scalar-relativistic Hartree-Fock predicts that the palladium–tellurium neutral-atom pair in isolation (lowest state found, impact parameter b = 0, vs. Ecm) (remark: not checked against measurements) has a turning-point distance for a collision energy of 1000 eV of 0.721 Å and a turning-point distance for a collision energy of 3000 eV of 0.520 Å. rev-vdW-DF2 predicts that H2 on F-precovered Ir(111) (7.8 F/nm²) (cell cross-section 1.03 nm^2) (remark: this method missed its lab check on clean surfaces; an adsorbed state may be short-lived; it binds differently on the clean surface) has a change in adsorption energy relative to the clean surface (positive = weaker binding) of -0.67 eV.